First-principles data

r2SCAN+rVV10 run on SnZnS2 (space group P4mm), at 2 GPa (remark: doubtful) finished: near-Fermi-level density of states (DOS, window half-width ≈ 0.4 eV) = 0.160 states/eV per atom
DFT (PBE) run on orthorhombic VWO5 (space group Pmm2, orthorhombic), biaxial ε∥ = +3%, (001) plane finished: near-Fermi-level density of states (DOS, window half-width ≈ 0.4 eV) = 0.265 states/eV per atom, near-EF spin polarization = 27.87 %, largest single-site spin moment (m_max) = 0.630 μ_B, strain energy per atom = 29.97 meV per atom, average of the two in-plane principal stresses (tension taken as positive) = 11.76 GPa